First-principles data

HSE06 run on orthorhombic BaYZn₃CoO₇ in Cmc2₁ finished: electronic contribution to the dielectric constant = 3.88, n = 1.97, Δn = 0.024, reflectivity below the band gap = 0.107, αe = 20.9 Å³ per formula unit
r2SCAN+U run on rhombohedral NiZrF₆ in R3̄, T/K = 300 finished: Λ_median of heat-carrying phonons = 10 nm, median group velocity vg of the heat carriers = 2.5 km s⁻¹, median lifetime of the phonons responsible for heat conduction = 3.8 ps
r²SCAN run on orthorhombic BaCaGe in Pnma, T/K = 300 finished: grain-interior phonon thermal conductivity parallel to a at 100 nm grain size = 0.82 W/(m K), grain-interior phonon thermal conductivity parallel to b at 100 nm grain size = 1.1 W/(m K), c-axis lattice thermal conductivity of a single 100 nm grain = 0.96 W/(m K)
r²SCAN run on cubic GaAl₃As₄ in P4̄3m finished: mass-specific heat capacity at room temperature = 0.397 kJ/(kg K)
r²SCAN run on monoclinic Pb₂TeO₅ in C2/c (remark: without LO-TO splitting) finished: highest phonon wavenumber at q = 0 (without LO–TO splitting) = 691 1/cm
r²SCAN run on monoclinic Ag₂Nb₄O₁₁ in Cc, T/K = 300 finished: frequency at 50% cumulative lattice thermal conductivity = 99 1/cm, frequency at 90% cumulative lattice thermal conductivity = 370 1/cm
r²SCAN run on monoclinic SrHf(PO₄)₂ in C2/m finished: formation enthalpy = -3.08 eV atom⁻¹
r2SCAN+rVV10 run on BaAu2SiTe4 in I222, at 300 K finished: lattice contribution to the thermal conductivity parallel to a = 0.79 W/(m K), lattice thermal conductivity κl in the b direction = 0.33 W/(m K), LTC along the c-axis = 0.59 W/(m K)